Simulation summary

AgTaCl6 (R-3), under 0.5 GPa by PBEsol -> lowest optical phonon frequency at Γ (imaginary shown as negative) 49.35 cm^-1
Ca2Ag3Au (R-3m) by PET-OMat-S (machine-learned potential) -> lowest optical phonon frequency at Γ (imaginary shown as negative) 41.89 cm^-1
MoWO5 (Amm2) by PBEsol -> lowest optical phonon frequency at Γ (imaginary shown as negative) 88.31 cm^-1, λ 0.260, electron mean free path (EMFP) at 300 K 12.11 nm
SrPtSO6 (P312) by r²SCAN+D3(BJ)-ATM -> lowest optical phonon frequency at Γ (imaginary shown as negative) 129.0 cm^-1, average ε∞ 4.281, static refractive index n(0) averaged over directions 2.069, birefringence (ne − no) -0.466
cubic CaSiO3 perovskite (Pm-3m), under biaxial strain of +4.5% in the (110) plane by r2SCAN -> lowest optical phonon frequency at Γ (imaginary shown as negative) 129.5 cm^-1, average ε∞ 3.609, static refractive index n(0) averaged over directions 1.900; vs experiment: unstrained CaSiO3 (phase not stated): refractive index = 1.62
ScIr2Ga2 (I4/mmm) by vdW-DF -> lowest optical phonon frequency at Γ (imaginary shown as negative) 55.29 cm^-1
Ti2Ru3IrAl2 (I-4m2) by PBEsol -> lowest optical phonon frequency at Γ (imaginary shown as negative) 141.9 cm^-1, phonon-induced electrical resistivity parallel to the basal plane at 300 K 18.55 μΩ cm, phonon-limited resistivity along the c axis at 300 K 12.53 μΩ cm, λ 0.238, electron mean free path (EMFP) at 300 K 9.678 nm
ZnB2O4 (Cccm) by SevenNet-l3i5 (machine-learned potential) -> lowest optical phonon frequency at Γ (imaginary shown as negative) -105.6 cm^-1
ordered Ga0.8Al0.2Sb (I-4) by HSE06 -> lowest optical phonon frequency at Γ (imaginary shown as negative) 72.92 cm^-1
Ga5P2As2Sb (R3m) by PET-MAD-S 1.6 (machine-learned potential) -> lowest optical phonon frequency at Γ (imaginary shown as negative) 43.59 cm^-1
Y2AuGe (Amm2), using the Y2PdGe cell parameters by r2SCAN -> lowest optical phonon frequency at Γ (imaginary shown as negative) 88.11 cm^-1
Cd2Pb2SeTe3 (R3m), on the lattice of Cd2Hg2SeTe3 by PBEsol -> lowest optical phonon frequency at Γ (imaginary shown as negative) -33.93 cm^-1
ordered CaSe0.25Te0.75 (Cmmm), uniaxial strain ε = +3% along [010] by r2SCAN -> lowest optical phonon frequency at Γ (imaginary shown as negative) 63.29 cm^-1, average ε∞ 5.667, static refractive index n(0) averaged over directions 2.381
CaMn2As2 (P-3m1), biaxially strained by +3% in the (0001) plane, cell otherwise fixed by HSE06 (remark: not the ground state) -> lowest optical phonon frequency at Γ (imaginary shown as negative) 88.78 cm^-1
L12 Ni3Ge (Pm-3m) by PBEsol -> lowest optical phonon frequency at Γ (imaginary shown as negative) 171.9 cm^-1
ZrCuZn2 (F-43m) by PET-OMAD-S (machine-learned potential) -> lowest optical phonon frequency at Γ (imaginary shown as negative) 142.7 cm^-1
LuMgNO (P4/mmm), +3% biaxial strain in the (110) plane, other dimensions held by r2SCAN -> lowest optical phonon frequency at Γ (imaginary shown as negative) -66.11 cm^-1, average ε∞ 5.724, static refractive index n(0) averaged over directions 2.393
Mg2ScAg (F-43m) by PBEsol -> lowest optical phonon frequency at Γ (imaginary shown as negative) 119.4 cm^-1, λ 0.224, electron mean free path (EMFP) at 300 K 9.226 nm
BaSrIr4Ge4 (Cmmm), using the SrCaIr4Ge4 cell parameters by r2SCAN -> lowest optical phonon frequency at Γ (imaginary shown as negative) 90.20 cm^-1
Ti2NbAu (P4/mmm), using the Zr2NbAu cell parameters by HSE06 -> lowest optical phonon frequency at Γ (imaginary shown as negative) 72.96 cm^-1
Fe2Co3Ni (P4mm) by r2SCAN -> lowest optical phonon frequency at Γ (imaginary shown as negative) 96.15 cm^-1
CdHg2S2Se (R3m) by BEEF-vdW -> lowest optical phonon frequency at Γ (imaginary shown as negative) 19.84 cm^-1
Ti5Te (Cmmm), under 16 GPa by PET-OMAD-S (machine-learned potential) -> lowest optical phonon frequency at Γ (imaginary shown as negative) 101.8 cm^-1
AgHg2GaTe4 (I-42m) by PBEsol -> lowest optical phonon frequency at Γ (imaginary shown as negative) 24.91 cm^-1